Within BEEF-vdW, SnCdCu2Se2Te2 (No. 42) is found to have a calculated band-gap energy of 0.00 eV.
TeSe2 (No. 12) (ε_[001] = +1%, uniaxial) was studied in DFT (LDA), where its calculated band-gap energy equals 0.15 eV.
Within DFT-r2SCAN, InAlLa2Sr4O2 (No. 139) is found to have a calculated band-gap energy of 0.00 eV.
scheelite-type WBaO4 (No. 88) (-1% isotropic strain within the (001) plane) was studied in evGW0@r²SCAN, where its calculated band-gap energy equals 7.46 eV.
Within HISS, SrZnGa2Sn (Imm2) is found to have a calculated band-gap energy of 0.00 eV.
Within MN12-SX, Zr2RuHg (P4/mmm) is found to have a calculated band-gap energy of 0.00 eV.
AlCa3O (No. 221) was studied in PBEsol+D3(BJ), where its calculated band-gap energy equals 0.00 eV.
Ge2Sn4Se5Te (P3m1) (-1.5% biaxial strain in the (11-20) plane) was studied in DFT-PBEsol, where its calculated band-gap energy equals 0.00 eV.
KScSe2 (No. 160) was studied in B3LYP, where its calculated band-gap energy equals 2.91 eV.
Within DFT (LDA), PtMoW2 (No. 123) is found to have a calculated band-gap energy of 0.00 eV.
Within DFT-HSE06, Ag2Se (No. 63) is found to have a calculated band-gap energy of 0.00 eV. Experiment gives Ag2Se (orthorhombic, P212121) a band gap of 0.15 eV.
Cu2ZnSnS3Se (P1) (+2% uniaxial strain along [010]) was studied in GW (G0W0 from HSE06), where its calculated band-gap energy equals 0.99 eV.
MoW3S4O4 (No. 6) was studied in optB88-vdW, where its calculated band-gap energy equals 0.69 eV.
Within DFT-PBEsol, InCuZnMgS4 (No. 82) (+4.5% shear deformation between [001] and [110]) is found to have a calculated band-gap energy of 0.91 eV.
ZrVCN (No. 109) was studied in DFT-HSE06, where its calculated band-gap energy equals 0.00 eV.
Within DFT-HSE06, Sn3Au4GeAs4 (No. 1) is found to have a calculated band-gap energy of 0.34 eV.
Within r²SCAN+D4, AuK2Cs3Sb2 (No. 166) is found to have a calculated band-gap energy of 1.59 eV.
Within HISS, CuRb2Cs3Sb2 (No. 166) is found to have a calculated band-gap energy of 1.82 eV.
AlTlCu2SeS3 (No. 1) was studied in DFT-HSE06, where its calculated band-gap energy equals 1.18 eV.
Within DFT-HSE06, CdMgSeS (No. 25) (-1.5% isotropic strain within the (001) plane) is found to have a calculated band-gap energy of 1.60 eV.
Within DFT (LDA), B11 TiAg (No. 129) is found to have a calculated band-gap energy of 0.00 eV.
Within DFT-HSE06, Ga4Mg4P3N (No. 107) is found to have a calculated band-gap energy of 0.00 eV.
CuSn2 (Fm-3m) (on the lattice of IrSn2) was studied in MS2, where its calculated band-gap energy equals 0.00 eV.
Within DFT (LDA), SnZnPbTe3 (No. 44) is found to have a calculated band-gap energy of 0.00 eV.
Cs2AuCl (Cmcm) was studied in DFT-HSE06, where its calculated band-gap energy equals 1.04 eV.
Within DFT-HSE06, GaAl3Ca4O10 (No. 12) is found to have a calculated band-gap energy of 5.05 eV.
Within WC, Ga3PAs2 (P3m1) (+1.5% uniaxial strain along [0001], other dimensions held) is found to have a calculated band-gap energy of 0.54 eV.
Within BEEF-vdW, RhMg2 (No. 140) is found to have a calculated band-gap energy of 0.00 eV.
Cd4SSe2Te (No. 115) was studied in GAM, where its calculated band-gap energy equals 0.43 eV.
Within LAK, Al4NP2As (No. 115) (fixed Ga4NP2As cell) is found to have a calculated band-gap energy of 1.55 eV.
GaCsSe2 (No. 15) was studied in DFT-HSE06, where its calculated band-gap energy equals 3.51 eV.
Ca5Te3SSe (No. 8) (fixed Sr5Te3SSe cell) was studied in DFT-HSE06, where its calculated band-gap energy equals 2.72 eV.